First-principles data

MoO3, sheet / GGA-PBEsol (remark: doubtful) / effective mass of electrons: 0.57 m₀